DFT results

1. In2GaAlSb4 (space group Pm, no. 6): GGA-PBE mean distance between the antimony site and the 4 closest atoms 2.784 Å
2. In3Ga4AlSb8 (space group Pm, no. 6): GGA-PBE mean distance between the antimony site and the 4 closest atoms 2.762 Å
3. Sb4Ga3BN8 (space group Pm, no. 6): GGA-PBE mean distance between the antimony site and the 4 closest atoms 2.279 Å
4. Al3SbAs2O12 (space group C2): GGA-PBE mean distance between the antimony site and the 4 closest atoms 1.889 Å